Simulation summary

| Formula | System | Method | Remark | Result |
|---|---|---|---|---|
| Mo(CO)6 on O-precovered Mo(321) (10.8 O/nm²) | cell cross-section 1.67 nm^2 | rev-vdW-DF2 | an adsorbed state may be short-lived | net Bader charge of the adsorbate -0.02 e; adsorption-induced work function change -0.10 eV; highest harmonic vibrational frequency of the adsorbate 2099 cm^-1 |
| amorphous HfO$_2$ surface with F at an areal density of 6.7 atoms/nm² | surface F atom (bonded to Hf; 1.8 Å below the adsorbate-free surface's top heavy atom) beside intact adsorbed H2S, adsorbed at an areal density of 0.84/nm² | HSE06 ΔSCF on r2SCAN+rVV10 geometries | its lab check passed, but had no case like this; one small patch, and a learned potential made the glass; the surface is metastable, as it has a lower form | binding energy E$_b$ of the fluorine 1s level with respect to the vacuum level of the surface without adsorbates (calibrated to one measured line) 690.35 eV |
| (10$\bar{1}$0) face of AlN whose topmost Al atoms each carry one NH$_2$ and whose topmost N atoms each carry one H | band of the torsion of NH2 bonded to Al (mixed with the wag of NH2 bonded to Al; rock of NH2 bonded to Al; one mode per cell) at the reacting site before the step N-H* + MoO2Cl2 → N-MoO2Cl* + HCl, 0.9 nm² supercell | rev-vdW-DF2 | less sure, as it couples to atoms that were held | harmonic normal-mode frequency 622 cm^-1 |
| W at the coincidence interface of Rh(111) with Ta-terminated WC-type TaN(0001) | substituting for Rh 3.3 Å from the interface plane, one solute atom per 1.00 nm², matched at 16:13 surface cells, rotated by 13.9°, TaN strained by 1.5% and 1.5% | r²SCAN | not checked against measurements; an idealized interface, with no sites tried inside the TaN | impurity segregation energy with respect to the substitutional position in bulk Rh (negative = attractive) 0.28 eV |
| m-ZrO$_2$($\bar{1}$11) fluorinated to 18.0 F per nm² | ligand transfer F* + SiHCl(CH3)2 → H* + SiFCl(CH3)2, which hands H to a top Zr atom (originally bonded to 5 F and 3 O), surface unit cell of 1.33 nm² | transition-state theory on ωB97M-V//r2SCAN+rVV10 | r2SCAN+rVV10 missed its lab check on barriers; the products lie above the transition state; the starting site has a lower form; the surface is metastable, as it has a lower form | log10 of the gas-surface reaction rate per open site in s⁻¹ at 1 Torr and 150 °C, gas phase as the initial state -7.2; log10 of the gas-surface reaction rate per open site in s⁻¹ at 1 Torr and 250 °C, gas phase as the initial state -5.9; log10 of the gas-surface reaction rate per open site in s⁻¹ at 1 Torr and 350 °C, gas phase as the initial state -5.0; log10 of the unimolecular rate constant in s⁻¹ at 150 °C, adsorbed state to transition state -2.0; log10 of the unimolecular rate constant in s⁻¹ at 250 °C, adsorbed state to transition state 0.5; log10 of the unimolecular rate constant in s⁻¹ at 350 °C, adsorbed state to transition state 2.3 |
| MoO$_2$(C$_2$H$_5$)$_2$···Zn(C$_2$H$_5$)Br product complex formed by gas-phase ligand exchange between MoO$_2$(C$_2$H$_5$)Br and Zn(C$_2$H$_5$)$_2$ | spin-zero state | ωB97X-D3(BJ) (ωB97X-V for some structures) | - | relative entropy at 298 K and 1 bar (vs. separated reactants) -197.2 J/(mol K) |
| polar orthorhombic (Pca21) Hf0.5Zr0.5O2 with S on 1.56% of the anion sites | stress-free, one quasi-random Hf16Zr16O63S cell | LDA | not checked against measurements | calculated band-gap energy (counting any defect levels) 3.23 eV |
| substitutional Mg on the Zr site in amorphous ZrB$_2$ | mean value over the sites sampled | PBEsol on r2SCAN geometries | not checked against measurements; a learned potential made the glass; sites were chosen for an easy hop of the host's atom | E$_b$(solute–V_Zr), neighbouring pair, positive for attraction 0.18 eV; ΔE‡ for the hop into a neighboring Zr vacancy 0.47 eV; E$_a$(vacancy hop) − E$_a$(Zr self-hop), from barrier difference minus vacancy binding -1.11 eV |